First-principles data

| compound | system | functional | remark | result |
|---|---|---|---|---|
| hydroxylated α-cristobalite SiO<sub>2</sub>(101) with 4.9 single silanols per nm² | reaction O-Ti(C5H5)(NMe2)2* + O3 → O-Ti(NMe2)2(C5H5O3)* (oxidant's insertion; following O-H* + TiCp(NMe2)3 → O-Ti(C5H5)(NMe2)2* + HNMe2; the grafted Ti is bonded to one O of the surface), slab model with a 1.63 nm² lateral cell | r²SCAN+rVV10 | an electron probably moves on adsorption; the surface has already gained unpaired spins | zero-point energy correction to the activation energy from the adsorbed state -0.01 eV; change in the pre-reaction adsorption energy on including ZPE 0.03 eV |
| (2×1)-reconstructed Si<sub>0.5</sub>Ge<sub>0.5</sub>(100) surface with each dimer atom terminated by one hydrogen atom | etch step (*Ge)(*Si)(*SiH)GeH + HF(g) → (*Ge)(*SiH)GeHF + *SiH (HF breaking the Ge-Si back bond), at the reacting Ge, whose initial neighbours H, Si, Si and Ge sit at 1.54, 2.40, 2.46 and 2.44 Å, with cleavage of the 2.40 Å bond, lateral cell area 1.22 nm² | r²SCAN+rVV10 | one random arrangement of the alloy | ZPE correction to the activation energy from the adsorbed state -0.11 eV; zero-point energy correction to the TS energy with respect to the isolated reactants -0.07 eV; ZPE(adsorbed reactant state) − ZPE(separated reactants) 0.04 eV; ΔE<sub>ZPE</sub> for forming the product from the separated reactants 0.01 eV |
| Ge(100)-(2×1), with one H on each dimer atom | reaction Ge-H* + Hf(NEtMe)4 → Ge-NEtMe* + HfH(NEtMe)3 (ligand's swap with surface hydrogen), 1.28 nm² cell | r²SCAN+rVV10 | crowded by its periodic images | zero-point energy correction to the activation energy from the adsorbed state -0.03 eV; ZPE correction to the transition state energy, referenced to the separated reactants -0.02 eV |
| Co(0001) clean surface | reaction Ti(NMe2)3* → Ti(NMe2)2* + NMe2* (further dissociation; following Ti(NMe2)4 → Ti(NMe2)3* + NMe2*; the grafted Ti is bonded to three Co of the surface), slab model with a 0.84 nm² lateral cell | r²SCAN+rVV10 | - | ZPE contribution to the activation energy -0.03 eV; zero-point vibrational contribution to the energy of reaction -0.01 eV |
| otherwise clean InN(11-20) surface | reaction NH3(g) + H* → NH2* + H2(g) (exchange with a surface group; the molecule's H atom bonds to the surface group's H atom, and the rest of the molecule stays on the surface) at a surface In atom, slab model with a 1.40 nm² lateral cell | r²SCAN+rVV10 | the saddle covers only a later part of the step | zero-point energy correction to the activation energy from the adsorbed state -0.17 eV; ZPE correction to the transition state energy, referenced to the separated reactants -0.05 eV |
| c(4×4)α reconstruction of clean GaAs(001) | reaction Sb(CH3)3(g) → Sb(CH3)2* + CH3* (dissociative adsorption; Sb(CH3)2 goes to the Ga atom and CH3 to the As atom) at the two atoms of one dimer (bare Ga and bare As), central dimer of the block, 1.28 nm² surface cell | r²SCAN+rVV10 | - | zero-point energy correction to the activation energy from the adsorbed state -0.17 eV; ZPE correction to the transition state energy, referenced to the separated reactants -0.12 eV; change in the pre-reaction adsorption energy on including ZPE 0.05 eV; difference in zero-point energy between the product and the separated reactants (product minus reactants) 0.05 eV |
| Ta(110) with 3.3 Br per nm² on its terrace | etch step *TaBr + *Br → TaBr2(g) (the Ta is an adatom, and takes Br from the terrace), 1.23 nm² cell | r²SCAN+rVV10 | the saddle may be that of another motion | zero-point-energy contribution to the activation barrier -0.01 eV |
| otherwise Cl-terminated Ge(001)-(2×1) | reaction CH3* + H* → CH4(g) (recombinative desorption) at the two atoms of one dimer (Ge-CH3 and Sn-H), slab model with a 2.56 nm² lateral cell | r²SCAN+rVV10 | the surface rearranged as it relaxed | ZPE contribution to the activation energy -0.05 eV; ZPE contribution to the reaction energy, taken to the separated products 0.04 eV |
| β-Si<sub>3</sub>N<sub>4</sub>(0001) functionalized with 6.0 NH<sub>2</sub> and 6.0 NH per square nanometer | reaction N-H* + N-Zr(NMe2)3* → (N)2Zr(NMe2)2* + HNMe2 (later ligand exchange; following N-H* + Zr(NMe2)4 → N-Zr(NMe2)3* + HNMe2; the grafted Zr is bonded to one NH and one NH2 of the surface), simulation box cross-sectional area: 1.50 nm2 | r²SCAN+rVV10 | - | ΔZPE of the activation barrier -0.13 eV |
| GaN(0001), with three Cl for every four top Ga atoms | ligand transfer Cl* + H(Me2amd) → Me2amd* + HCl (Me2amd = N,N'-dimethylacetamidinate), which hands Me2amd to a top Ga atom (originally bonded to 3 N and 2 Cl), 1.05 nm² cell | r²SCAN+rVV10 | the polar slab has an unscreened field; the saddle may be that of another motion | zero-point correction to the activation barrier from the adsorbed state 0.00 eV; ZPE correction to the transition-state energy (vs. separated reactants) 0.00 eV |
| hydroxylated hexagonal La2O3(0001), with 10.0 OH per nm² | reaction O-H* + SiH3(NiPr2) → O-SiH3* + HNiPr2 (first ligand exchange), 1.20 nm² cell | r²SCAN+rVV10 | - | zero-point energy correction to the activation energy from the adsorbed state -0.09 eV; ZPE correction to the transition state energy, referenced to the separated reactants -0.04 eV; change in the pre-reaction adsorption energy on including ZPE 0.05 eV; change in the reaction energy on including ZPE, for separated reactants going to separated products 0.03 eV |
| monoclinic-phase ZrO<sub>2</sub>(-111) after fluorination, 18.0 F·nm⁻² | etch step HBr(g) → Br (on 1 Zr) + H (on 1 O), with the surface's Zr-F and Zr-F formed, and O-Zr and Zr-F parted (HBr splitting its H-Br bond, starting over Zr and O), simulation box with 1.33 nm² in-plane area | r²SCAN+rVV10 | the saddle covers only a later part of the step; the surface is metastable, as it has a lower form | ZPE correction to the activation energy from the adsorbed state -0.04 eV; zero-point energy correction to the TS energy with respect to the isolated reactants 0.00 eV |
| bare anatase TiO<sub>2</sub>(101) | reaction AlMe3 → AlMe2* + Me* (dissociative adsorption), simulation box cross-sectional area: 1.16 nm2 | r²SCAN+rVV10 | - | zero-point energy correction to the activation barrier from the adsorbed state -0.03 eV; ZPE correction to the TS energy (relative to separated reactants) 0.03 eV; vibrational zero-point contribution to the adsorption energy ΔE<sub>ads</sub> in the pre-reaction complex 0.06 eV; ZPE(product) − ZPE(separated reactants) 0.03 eV |
| otherwise clean GaP(110) | reaction C2H5* + H* → C2H6(g) (recombinative desorption) at two bonded surface atoms (Ga-C2H5 and P-H), simulation box cross-sectional area: 1.25 nm2 | r²SCAN+rVV10 | - | ΔZPE of the activation barrier -0.07 eV; ZPVE correction to the reaction energy to the separated products 0.05 eV |
| clean TiN(100) | reaction NH3 → NH2* + H* (dissociative adsorption), slab model with a 1.16 nm² lateral cell | r²SCAN+rVV10 | its electronic state is in doubt | zero-point energy correction to the activation energy from the adsorbed state -0.17 eV; ZPE correction to the transition state energy, referenced to the separated reactants -0.07 eV; change in the pre-reaction adsorption energy on including ZPE 0.09 eV; difference in zero-point energy between the product and the separated reactants (product minus reactants) 0.01 eV |
| otherwise clean InAs(110) surface | reaction Cl* + H* → HCl(g) (recombinative desorption) at two top atoms that face each other across a trough (In-Cl and As-H), slab model with a 1.57 nm² lateral cell | r²SCAN+rVV10 | - | ZPE contribution to the activation energy -0.07 eV; ZPE contribution to the reaction energy, taken to the separated products -0.04 eV |
| mono-F-terminated Si(100)-(2×1) (one F bonded to each dimer atom) | etch step F(g) → F (on the site's own Sn), with none of the surface's bonds parted (the first reaction of F• near the Sn-Si back bond of (*Si)2SnF2; once the site has reacted with 1 F2; Sn in place of the reacting Si atom), periodic surface cell, 1.18 nm² in area | r²SCAN+rVV10 | its electronic state is in doubt; the etchant has already bound at the start; the saddle may be that of another motion | ΔZPE‡ (relative to the start of the reaction path) -0.02 eV; ZPE correction to the transition-state energy (vs. separated reactants) 0.03 eV |